Calculated properties

Crystal & Case & Theory & Remark & Result \\
\hline
α-cristobalite SiO₂(101) surface with a single-silanol density of 4.9 nm⁻² & reaction O-H* + Si(nPr)(OMe)3 → O-Si(nPr)(OMe)2* + MeOH (first ligand exchange), 1.63 nm² cell & rev-vdW-DF2//r2SCAN+rVV10 & not checked against measurements & adsorption energy before reaction, E(adsorbed) − E(separated) -1.00 eV; net reaction energy including product desorption, from separated reactants to separated products -0.71 eV; E_rxn at the most stable site found (separated products vs. separated reactants) -0.87 eV; reaction energy ΔE, separated reactants → adsorbed products (before desorption) -1.09 eV; E_des of the gaseous product 0.38 eV \\
clean Si(001)-2×1 & reaction GeH2(g) → GeH2* (addition to dangling bonds; the Ge atom bridges the two sites) at neighbouring atoms of two dimers in one row (bare Si and bare Si), 2.36 nm² cell & RPBE//r2SCAN+rVV10 & not checked against measurements; one of the step's bonds has already formed & adsorption energy before reaction, E(adsorbed) − E(separated) -2.27 eV \\